Within r2SCAN+rVV10, Ga4AlN5 [Cmc21] is found to have an average volume per atom of 11 Å³/atom.

Ti2WSi6 [P6222] was studied in r2SCAN, where its shear modulus G equals 154 GPa and its Young's modulus equals 360 GPa.

BaCa2Zn3Te2O12 [I41/acd] was studied in r2SCAN, where its net magnetization equals 0.0 μB/atom.

Be3ZnPo4 [P3m1] was studied in r2SCAN+rVV10, where its shear modulus G equals 29 GPa and its Young's modulus equals 73 GPa.

A (001) slab of Lu5Bi3S12 [C2] was studied in r2SCAN+rVV10, where its depth of the conduction band minimum below the vacuum level in semilocal DFT equals 3.10 eV and its ionization energy (IE) calculated with a semilocal XC functional equals 5.63 eV.

Within r2SCAN, K2Mo3O10 [Pnma] is found to have a formation energy per atom of -2.2 eV atom⁻¹.

Within r2SCAN, the (0001) surface of NaMgPt6Ag2B2 [P6/mmm] is found to have a surface energy γ of 1.1 J/m2.

A (10-10) slab of Sc2Hf5NbN8 [P-3m1] was studied in RPBE, where its RPBE-calculated adsorption energy E_ads for CO equals -1.42 eV.

Zr3O3N2 [Cmc21] was studied in r2SCAN, where its net magnetization equals 0.0 μB/atom.

KCaLaF6 [Cmcm] was studied in HSE06, where its calculated direct band gap equals 9.17 eV.

ReCoOs2 [Pmmn] was studied in r2SCAN, where its crystallographic density Dx equals 19.57 g/cm3, its cohesive energy per atom equals 7.12 eV atom⁻¹ and its DOS at EF equals 0.467 per eV per atom.

Pt8AlGe6As [Pm] was studied in OFR2, where its formation energy per atom equals -0.5 eV atom⁻¹.

Within r2SCAN+rVV10, BaLa4As2Se2S [I4/mmm] is found to have a shear modulus G of 38 GPa and a Young's modulus of 96 GPa.

Cd2PCl [I-42d] was studied in HSE06+D3, where its average volume per atom equals 27 Å³/atom.

The neutral Ba vacancy in BaPtSb [P63/mmc] was studied in r2SCAN, where its change in total cell magnetization due to one vacancy equals 0.00 μB.

A (0001) slab of CsCo3O6 [P63/mcm] was studied in r2SCAN, where its surface energy γ equals 0.4 J/m2.

BaTe2O7 [P212121] was studied in r2SCAN, where its incompressibility equals 77 GPa.

Within HSE06, Na2Ca4(O2)5 [P21/c] is found to have a calculated band-gap energy of 4.6 eV.

A (4-3-11) slab of KBe6IBr12 [R-3] was studied in the study of adsorption in HSE06 (starting from r2SCAN+rVV10's structures), where its adsorption energy E_ads of CO calculated with the HSE06 hybrid functional equals -0.65 eV.

BeNiF6 [R-3] was studied in HSEsol, where its calculated direct band gap equals 3.81 eV, its crystallographic density Dx equals 4.16 g/cm3 and its decomposition energy ΔEd (compound minus competing phases) equals 126 meV/atom.

La3SbS6 [P63] was studied in r2SCAN, where its crystallographic density Dx equals 4.36 g/cm3, its decomposition energy ΔEd (compound minus competing phases) equals 33 meV/atom and its cohesive energy per atom equals 5.13 eV atom⁻¹.

Within r2SCAN, a (111) slab of FeCoB8 [P2/m] is found to have a surface energy γ of 2.1 J/m2.

Within r2SCAN, MnSn3 [P-1] is found to have an incompressibility of 45 GPa.

Within r2SCAN, Ca2Mg2PtAs3 [P63/mmc] is found to have a formation energy per atom of -1.1 eV atom⁻¹.

GdNi4Al [Cmmm] was studied in r2SCAN, where its crystallographic density Dx equals 8.31 g/cm3, its decomposition energy ΔEd (compound minus competing phases) equals -25 meV/atom, its cohesive energy per atom equals 4.84 eV atom⁻¹ and its DOS at EF equals 0.44 per eV per atom.

Li2CaMgAl2N4 [Pc] was studied in r2SCAN+U ΔSCF, scaled to measurement, where its estimated position of the lowest-energy 4f–5d absorption of trivalent cerium equals 1.90 eV.

A (001) slab of NbS2 [I4/mcm] was studied in r2SCAN, where its surface energy γ equals 0.0 J/m2.

Within HSE06, Cs2NaTaTe4 [Fddd] is found to have a calculated direct band gap of 2.18 eV.

Be4AsPI2 [I-42m] was studied in r2SCAN+rVV10, where its net magnetization equals 0.0 μB/atom.

Within r2SCAN, ZrTa2C2 [R-3m] is found to have an average volume per atom of 14 Å³/atom.

Within r2SCAN, Sc2HfNbC2N2 [Cmmm] is found to have an average volume per atom of 12 Å³/atom.

Within r2SCAN+U, a (10-10) slab of MnTiV4O14 [P-3] is found to have an E_ads(H2O) on a metal or metalloid ion of -1.65 eV, an E_ads(NH3) on a metal or metalloid ion of -2.04 eV and a cation-site adsorption energy of H2O relative to that of NH3 of 0.38 eV.